DFT results

HSE06 + SOC gives electrons as charge carriers in indium sulfide InS (P-6m2, no. 187) a Seebeck coefficient S at T = 300 K and doping concentration 1e+18 cm⁻³ of -279 uV/K, a Seebeck coefficient S at T = 300 K and doping concentration 1e+19 cm⁻³ of -110 uV/K and a Seebeck coefficient S at T = 300 K and doping concentration 1e+20 cm⁻³ of -30 uV/K.
DFT-HSE06 predicts that electrons as charge carriers in thallium samarium selenide TlSmSe2 (R-3m, no. 166) has a Seebeck coefficient S at T = 300 K and doping concentration 1e+18 cm⁻³ of -610 uV/K, a Seebeck coefficient S at T = 300 K and doping concentration 1e+19 cm⁻³ of -412 uV/K, a Seebeck coefficient S at T = 300 K and doping concentration 1e+20 cm⁻³ of -222 uV/K and a Seebeck coefficient S at T = 300 K and doping concentration 1e+21 cm⁻³ of -69 uV/K.
HSE06 + SOC predicts that electrons as charge carriers in CaTi2O4-type MgAl2O4 has a Seebeck coefficient S at T = 300 K and doping concentration 1e+18 cm⁻³ of -367 uV/K, a Seebeck coefficient S at T = 300 K and doping concentration 1e+19 cm⁻³ of -180 uV/K and a Seebeck coefficient S at T = 300 K and doping concentration 1e+20 cm⁻³ of -52 uV/K.
HSE06 + SOC gives mobile holes (h⁺) in calcium cadmium germanide CaCdGe (P-62m, no. 189) a Seebeck coefficient S at T = 300 K and doping concentration 1e+18 cm⁻³ of -8 uV/K, a Seebeck coefficient S at T = 300 K and doping concentration 1e+19 cm⁻³ of -6 uV/K, a Seebeck coefficient S at T = 300 K and doping concentration 1e+20 cm⁻³ of 8 uV/K and a Seebeck coefficient S at T = 300 K and doping concentration 1e+21 cm⁻³ of 18 uV/K.
r2SCAN + SOC gives electrons as charge carriers in Ag2SiSe3 (Cc, no. 9) a Seebeck coefficient S at T = 300 K and doping concentration 1e+18 cm⁻³ of -304 uV/K, a Seebeck coefficient S at T = 300 K and doping concentration 1e+19 cm⁻³ of -129 uV/K and a Seebeck coefficient S at T = 300 K and doping concentration 1e+20 cm⁻³ of -34 uV/K.
HSE06 + SOC gives electrons as charge carriers in magnesium beryllium sulfide MgBeS2 (I-42d, no. 122) a Seebeck coefficient S at T = 300 K and doping concentration 1e+18 cm⁻³ of -377 uV/K, a Seebeck coefficient S at T = 300 K and doping concentration 1e+19 cm⁻³ of -189 uV/K and a Seebeck coefficient S at T = 300 K and doping concentration 1e+20 cm⁻³ of -56 uV/K.
r2SCAN + SOC predicts that electrons as charge carriers in CaPdBN (P4/nmm, no. 129) (remark: The undoped crystal's own electrons and holes change the coefficient by 10 μV/K or more up to 10²⁰ per cm³ at 300 K, up to 10²¹ at 600 K and up to 10²¹ at 900 K, and the second set's often at heavier doping and lower temperature too. Those values hang on the overlap, and on giving electrons and holes the same relaxation time. r2SCAN can close a real gap. HSE06 gives these bands no gap) has a Seebeck coefficient S at T = 300 K and doping concentration 1e+18 cm⁻³ of -3 uV/K, a Seebeck coefficient S at T = 300 K and doping concentration 1e+19 cm⁻³ of -4 uV/K, a Seebeck coefficient S at T = 300 K and doping concentration 1e+20 cm⁻³ of -11 uV/K and a Seebeck coefficient S at T = 300 K and doping concentration 1e+21 cm⁻³ of -42 uV/K.
HSE06 + SOC gives electrons in SrLaAsTe (R3m) a Seebeck coefficient S at T = 300 K and doping concentration 1e+18 cm⁻³ of -486 uV/K, a Seebeck coefficient S at T = 300 K and doping concentration 1e+19 cm⁻³ of -291 uV/K, a Seebeck coefficient S at T = 300 K and doping concentration 1e+20 cm⁻³ of -117 uV/K and a Seebeck coefficient S at T = 300 K and doping concentration 1e+21 cm⁻³ of -29 uV/K.